compound, space group, system, theory, remark, formation energy ΔEf with the Fermi level at the center of the bandgap [eV]
CaAg2SiSe4, I222, "Li on Ca's site, in the growth that favours it most", r2SCAN+rVV10 with HSE06 band edges, "Its formation energy is below zero at every Fermi level, so either the crystal takes up this defect in bulk, or a competing phase that would limit it isn't listed", -0.96
NaLi₂CuBr₄, I4̄2m, "H interstitial (Hᵢ), in the growth environment that most promotes this defect", r2SCAN+rVV10 with HSE06 band edges, -, 1.66
Fe3Al2Si3, P-1, "In on Si's site, site 2i at 0.46 0.59 0.65, in the growth that favours it most", r2SCAN with HSE06 band edges, further charges may be stable, 1.44
orthorhombic BeSiN2, Pna21, "Si on Be's site, in the growth that favours it most", r2SCAN with HSE06 band edges, further charges may be stable, 1.38
Y₃Al₅O₁₂ garnet, -, "O monovacancy (V_O), in the growth environment that most promotes this defect", r2SCAN with HSE06 band edges, further charges may be stable, 0.13
Ag₄CdSi₂S₇, Cc, "P replacing Si (P_Si), 4a position (0.14, 0.19, 0.72), optimal growth conditions for forming this defect", r2SCAN with HSE06 band edges, -, 0.74
Cs₃Pr₂PmS₆, C2/m, "Pr monovacancy (V_Pr), in the growth environment that most promotes this defect", r2SCAN+rVV10 with HSE06 band edges, further charges may be stable, 3.21
Bi₂Se₂S, R3m, "S monovacancy (V_S), in the growth environment that most promotes this defect", r2SCAN+rVV10 with HSE06 band edges, further charges may be stable, 0.26
Ca₅Ga₂As₆, Pbam, "Te replacing As (Te_As), Wyckoff position 4h (0.16, 0.1, 0.5), at the chemical potential limit most favourable to the defect", r2SCAN with HSE06 band edges, -, 1.03
2H-MoS₂, -, "Re replacing Mo (Re_Mo), in the growth environment that most promotes this defect", r2SCAN+rVV10 with HSE06 band edges, -, 0.72
SrNb₂O₄, Pbcm, "F replacing O (F_O), Wyckoff position 4d (0.49, 0.85, 0.25), growth conditions most favorable for the defect", r2SCAN with HSE06 band edges, -, 1.54
Ag₂MgSiTe₄, I4̄2m, "P replacing Si (P_Si), in the growth environment that most promotes this defect", r2SCAN+rVV10 with HSE06 band edges, -, 1.58